{"compound": "Cd4SSeTe2", "space_group": "P-4m2", "system": "neutral Se vacancy, 32-atom cell, from the pure elements", "method": "r2SCAN+SOC", "remark": "doubtful: it includes the strain energy of another functional's geometry", "formation energy [eV]": 2.9}
{"compound": "Ir3Sc5", "space_group": "P-1, triclinic", "system": "neutral H_{i}, in the scandium-rich limit, using a cell of 32 atoms", "method": "r2SCAN+SOC", "remark": "doubtful: it includes the strain energy of another functional's geometry", "formation energy [eV]": -0.4}
{"compound": "Ge3Si2C", "space_group": "I-4m2, tetragonal", "system": "neutral V_{Si}, 54-atom supercell, referenced to the pure elements", "method": "SevenNet-l3i5 (machine-learned potential)", "remark": "doubtful: it relaxed to a cell whose proportions differ from the given one's by over 8%", "formation energy [eV]": 0.3}
{"compound": "InTa3", "space_group": "Pm-3n, cubic", "system": "neutral In_{Ta}, in the tantalum-rich limit, using a cell of 32 atoms", "method": "r²SCAN", "formation energy [eV]": -0.3}